Calculated properties

[DFT (PBEsol)] Sr₃Sn₂O₇ [Cmcm]: formation energy = -2.44 eV/atom
[SevenNet-0 (machine-learned potential)] YTaS₆ [Pm] (remark: doubtful: it includes the strain energy of another functional's geometry): formation energy = -0.99 eV/atom